DFT results

With ωB97M-V//ωB97X-D3(BJ), we obtain for the gas-phase dissociation Hf(EtCp)(NMe2)⁻ → Hf(EtCp) + NMe2⁻ (remark: not checked against measurements) a dissociation energy at 0 K of 3.65 eV.
With ωB97M-V//ωB97X-D3(BJ), we obtain for the gas-phase dissociation BH2I⁺ → BHI⁺ + H (remark: not checked against measurements) a dissociation energy at 0 K of 1.92 eV.